Q: What does HSE06 hybrid DFT give for interstitial H near the interface of SiO2 on relaxed Si0.25Ge0.75(001) (1.8 Å from interface 2 on the Si0.25Ge0.75 side, q = +1: bonded to 1 Ge and 1 Si, q = -1: bonded to 1 Si) (remark: one site in one model; this method missed its lab check; includes rebonding)?
A: The mass-weighted displacement ΔQ between the charge states (+1/-1) is 7.7 amu^½ Å.

Q: What does r2SCAN-D4//ωB97X-D3(BJ) give for the gas-phase ligand exchange GeH4 + AlI3 → GeH3I + AlHI2 (remark: not checked against measurements)?
A: The reaction enthalpy at 298 K is 65.5 kJ/mol.

Task: estimate the r2SCAN with half a core hole result for an O atom (neighbours In at 2.16 Å (which has 6 O), In at 2.16 Å (6 O), In at 2.18 Å (6 O)) in amorphous In-Zn oxide (In:Zn = 5:1) (defect-free, quenched sample 5, 1 eV broadening, energy scale calibrated to ZnO's measured peak) (remark: not checked against measurements; a learned potential made the glass).
Answer: peak cross-section of the O K-edge absorption (1st of 3 peaks) 0.96 Mb, peak cross-section of the O K-edge absorption (2nd of 3 peaks) 0.88 Mb and peak cross-section of the O K-edge absorption (3rd of 3 peaks) 0.42 Mb

Q: What does PBEsol on r2SCAN geometries give for the recoil ejection of GeHCl2 from the surface of HCl-modified Ge(100) (6.3 HCl nm⁻² added to the bare p(2×2) buckled-dimer surface) (T = 0 K, supercell area 1.28 nm², outward normal recoil of the whole GeHCl2 species, with its Ge atom 1.80 Å deeper than the topmost atom and 1 Ge–Ge bond to the surface) (remark: the same calculation in r2SCAN missed its lab check on differences between elements' cohesive energies)?
A: The frozen-atom removal energy (to take neutral GeHCl2 far away with every atom frozen) is 2.35 eV.

Task: estimate the rev-vdW-DF2//r2SCAN+rVV10 result for the ligand transfer F* + SiCl4 → Cl* + SiFCl3, which hands Cl to a top In atom (originally bonded to 6 F; already with 1 Cl in place of as many F) on (01-12) InF3 (lateral cell area of 1.17 nm²) (remark: not checked against measurements; other bonds change too).
Answer: reaction energy (from the separated reactants to the adsorbed products, before desorption) -0.76 eV

Q: What does r2SCAN+rVV10 with PBEsol's Born charges and ε∞ give for (Ga, Mo) co-doped rutile TiO2 with 2 Ga and 1 Mo on Ti sites in 16 formula units (Cm symmetry, lowest in energy of the configurations tested, zero-stress cell, axes as in ideal rutile (a ≤ b), single domain at constant strain and 0 K) (remark: this method missed its lab check; functionals disagree on whether it's polar; the cell is polar, so this may be a frozen ferroelectric's response; undoped rutile TiO2 comes out much too soft)?
A: The mean static permittivity is 209, the static permittivity along a is 188, the static permittivity along b is 188 and the static permittivity along c is 252.

Task: estimate the rev-vdW-DF2 result for S in place of one Ti atom 4.6 Å below the Si/Ti-terminated C54-TiSi2(131) surface (axes a < b < c, S relaxes off the site) (remark: this method missed its lab check on pure metals).
Answer: substitution energy (S taken from gaseous H2S minus H2, Ti returned to solid Ti) 3.32 eV

Task: estimate the r2SCAN+rVV10 on rev-vdW-DF2 geometries result for an ordered monolayer of the amine C10H6F17N (R-NH2 → RNH2*, R = 1H,1H,2H,2H-perfluorodecyl) on unmodified iridium (111) (surface density 2.62 molecules per nm², 1 in each cell) (remark: not checked against measurements).
Answer: work function of the uncoated surface 5.65 eV

Q: What does harmonic transition-state theory on RPBE//rev-vdW-DF2 give for SiH4* + Br* → SiH3* + HBr* on Si-terminated Mo5Si3(110)?
A: The log10 of the forward rate constant in s⁻¹ (200 °C, per site at unit coverages) is -3.2, the log10 of the forward rate constant in s⁻¹ (300 °C, per site at unit coverages) is -0.2, the log10 of the forward rate constant in s⁻¹ (400 °C, per site at unit coverages) is 1.8 and the log10 of the backward rate constant in s⁻¹ (300 °C, per site at unit coverages) is 8.0.

Q: What does harmonic transition-state theory on RPBE//rev-vdW-DF2 give for the reaction Ru(chd)(CO)3* → Ru(chd)(CO)2* + CO* on Ru(10-15) precovered with 5.9 CO per nm² (1.69 nm² cell, chd: 1,3-cyclohexadiene) (remark: any barrier to entering the layer is left out; may be too fast, as any rise to the separated fragments isn't counted)?
A: The log10 of the reaction probability per collision from the gas (300 °C, if the layer doesn't block it) is -5.0.

Q: What does DFT (PBEsol) give for chlorine atoms randomly occupying nickel lattice sites in nickel monoaluminide (NiAl) (space group Pm-3m) (c = 11.8/100 per lattice site, or 24% relative to Ni sites only) (remark: the lattice partly rebuilt itself on relaxing; a cell changed shape, which a film might not allow)?
A: The density is 4.73 g/cm³ and the volume change from the perfect crystal with as many sites (uncertain by 0.5 points or more) is 20.6 %.

Task: estimate the PBE0-D3(BJ)/SMD//B3LYP-D4 with 12 explicit outer waters result for the formation of neutral [La(C3H2O4)(OH)(H2O)6] plus H2O and H⁺ from the [La(C3H2O4)(H2O)8]⁺ cation in water (ligand, in any protonation state: malonate) (remark: the same calculation in ωB97M-V/SMD missed its lab check; the method's mean absolute error on like measurements is 2.2 log units).
Answer: pKa at 25 °C 9.6

Task: estimate the r2SCAN meta-GGA result for the 12 O atoms (those within 4 Å of the defect) at interstitial H (charge -1; as H on metal; nearest metals In at 1.9 Å, In at 2.1 Å, Ga at 2.3 Å, Ga at 2.6 Å and In at 2.8 Å) in a-InGaZnO (In:Ga:Zn = 10:1:1) (remark: not checked against measurements; a learned potential made the glass; usually not the lowest form at this charge; without the cell's charged background, about 0.2 eV higher per unit of positive charge).
Answer: mean initial-state O 1s binding-energy shift (relative to the same atoms without the defect) -0.01 eV

Task: estimate the r2SCAN meta-GGA result for a free-standing 0.84 nm thick (100) film of ScAl (space group Pm-3m) (5 atomic layers, both faces Al-terminated, 300 K, current along [010]) (remark: not checked against measurements).
Answer: ballistic conductance per width (Fermi level shifted by -0.2 eV) 5.26 G₀/nm, ballistic conductance per width (Fermi level shifted by -0.1 eV) 5.11 G₀/nm, ballistic conductance per width (Fermi level shifted by +0.1 eV) 4.26 G₀/nm and ballistic conductance per width (Fermi level shifted by +0.2 eV) 3.65 G₀/nm

Task: estimate the r2SCAN+rVV10 result for a single silver atom on the (110) face of copper (remark: this method missed its lab check on metal adatoms).
Answer: adsorption energy from the free atom (negative if bound) -3.085 eV

Task: estimate the HSE06 hybrid DFT result for interstitial H near the interface of Si2N2O on Si(001) (2.7 Å into the Si from interface 1, bonded to 1 N at charge +1, bonded to 1 Si at charge -1) (remark: one site in one model; a metastable level; this method missed its lab check; includes rebonding).
Answer: vertical level above valence band of Si (charge -1 to 0) 0.31 eV, relaxation energy after the vertical transition (charge -1 to 0) 0.35 eV and mass-weighted displacement ΔQ between the charge states (0/-1) 5.4 amu^½ Å